{"formula": "4H-SiC", "case": "complex formed by the Si vacancy and Al on the Si site, on the hexagonal site of Si and the quasi-cubic site of Si, net spin 2 μB at charge -1 and 3 μB at charge -2", "xc": "DD-r²SCAN", "remark": "the same atoms are lower as another defect; the spin is unsure; may be a broken-symmetry spin state; the pair isn't bound at some charges", "transition level above valence band (-1/-2) [eV]": 1.89, "transition level below conduction band (-1/-2) [eV]": 1.61}
{"formula": "α-cristobalite SiO2(101) with 4.9 single silanols per nm²", "case": "reaction O-H* + Si(OMe)4 → O-Si(OMe)3* + MeOH (first ligand exchange), 1.63 nm² cell", "xc": "HSE06-D3(BJ)//r²SCAN+rVV10 with a ωB97M-V cluster correction", "remark": "r2SCAN+rVV10 missed its lab check on barriers; a higher saddle may lie on the way", "activation barrier (from the adsorbed state) [eV]": 1.26, "transition-state energy (relative to the separated reactants) [eV]": 0.12, "reverse barrier (from the adsorbed products) [eV]": 1.15}
{"formula": "α-Al₂O₃", "sg": "R3̄c", "case": "complex formed by F on the O site and C on the O site, charge 0, spin 1/2, about C1 symmetry, nucleus: Al with 4 O at 1.82 to 2.08 Å and 1 C at 1.97 Å, 1.97 Å from the atom with the most spin", "xc": "HSE06", "remark": "the isotropic part lacks core polarization", "principal ²⁷Al hyperfine value (smallest in size) [MHz]": 61.0, "principal ²⁷Al hyperfine value (middle in size) [MHz]": 62.3, "principal ²⁷Al hyperfine value (largest in size) [MHz]": 88.4}
{"formula": "c-BN", "case": "Cr on the B site, charge 0, spin 3/2, about C2v symmetry, nucleus: B with 4 N at 1.53 to 1.58 Å, 2.6 Å from the atom with the most spin, mean of 2 alike", "xc": "PBEsol on HSE06 geometries", "isotropic ¹¹B hyperfine coupling a [MHz]": 5.64, "axial ¹¹B hyperfine coupling b (A∥ = a + 2b) [MHz]": 1.26, "quadrupole coupling eQVzz/h of ¹¹B [MHz]": 0.23, "net spin on the atom (in its Voronoi cell) [electrons]": 0.015}
{"formula": "O vacancy with added F near the interface of nitrided SiO2 on the polar faces of 4H-SiC", "case": "0.9 Å into the amorphous SiO2 from interface 1, the Si face, (0001), of 4H-SiC against nitrided SiO2", "xc": "r²SCAN", "remark": "one site in one model; shallow levels aren't counted", "stable charge with the Fermi level at the VBM of 4H-SiC [e]": 1, "stable charge with the Fermi level at the CBM of 4H-SiC [e]": -1}
{"formula": "amorphous HfO2 with 6.7 OH per nm²", "case": "surface Hf atom (bonded to 6 O, and to N of the adsorbate; 3.0 Å below the adsorbate-free surface's top heavy atom) beside the adsorbed product of the step O-Hf(NMe2)3* + H2O → O-Hf(NMe2)2(OH)* + HNMe2 (earlier: Hf(NMe2)4 binds at O-H and loses NMe2 as HNMe2), coverage 0.84 per nm²", "xc": "PBEsol ΔSCF on r²SCAN+rVV10 geometries", "remark": "its lab check passed, but had no case like this; one small patch, and a learned potential made the glass; the product may have lower forms; less sure for a transition metal in a compound", "core-level Hf 4f7/2 binding-energy shift (relative to the substrate's own line) [eV]": 0.42}
{"formula": "an extra B atom in amorphous Ti42Si8N50", "case": "in one cell, at the most stable site, with nearby atoms N 1.43, N 1.46, Si 2.06, Ti 2.39, Ti 2.76 Å away", "xc": "r²SCAN", "remark": "a most stable site has a host atom moved to another place, and a lower one may have been missed; a learned potential made the glass", "Bader charge of B [e]": 1.09, "rough partial volume of B [Å³]": -0.3, "largest displacement of a host atom (one of Ti) [Å]": 2.57}
{"formula": "tetragonal polymorph of Hf₀.₅Zr₀.₅O₂ (P42/nmc) with 9.38% of its cation sites taken by Sc and 9.38% by V", "case": "stress-free, one quasi-random Hf13Zr13Sc3V3O64 cell", "xc": "r²SCAN", "remark": "not checked against measurements", "shortest edge of the pseudocubic cell [Å]": 5.041, "middle edge of the pseudocubic cell [Å]": 5.090, "longest edge of the pseudocubic cell [Å]": 5.221}
{"formula": "CH₃OH* dissociation to CH₂OH* + H* on O/Ru(101̄5) with 8.9 O atoms/nm²", "case": "1.35 nm² cell", "xc": "harmonic transition-state theory on optB88-vdW//rev-vdW-DF2", "remark": "the same calculation in rev-vdW-DF2 missed its lab check on clean surfaces' barriers; the layer rearranges into a higher form than its reference, and a lower one may exist; the search may have missed a lower arrangement of the layer; any barrier to entering the layer is left out", "log10 of the reaction probability per collision from the gas (300 °C, if the layer doesn't block it)": -2.8}
{"formula": "TiN(111), with a full layer of NH in the places of the next N", "case": "reaction N-H* + ZrCp(NMe2)3 → N-Zr(C5H5)(NMe2)2* + HNMe2 (first ligand exchange), 0.93 nm² cell", "xc": "RPBE//r²SCAN+rVV10", "remark": "r2SCAN+rVV10 missed its lab check on barriers; a lower path may exist; crowded by its periodic images", "activation barrier (from the adsorbed state) [eV]": 2.71, "transition-state energy (relative to the separated reactants) [eV]": 3.41, "reverse barrier (from the adsorbed products) [eV]": 0.24}
{"formula": "silicon in place of an tantalum atom in amorphous TaB₂", "case": "mean over sites", "xc": "PBEsol on r²SCAN geometries", "remark": "not checked against measurements; a learned potential made the glass; sites were chosen for an easy hop of the host's atom", "binding energy to a neighbouring Ta vacancy (positive if they attract) [eV]": 0.23, "barrier to hop into a neighbouring Ta vacancy [eV]": 0.59}
{"formula": "monoclinic (P21/c) Hf₀.₅Zr₀.₅O₂ with La on 6.25% of cation sites and H on 3.12% of anion sites", "case": "stress-free, one quasi-random Hf15Zr15La2O62H2 cell", "xc": "HSE06", "remark": "not checked against measurements", "computed band gap (counting any defect levels) [eV]": 5.48}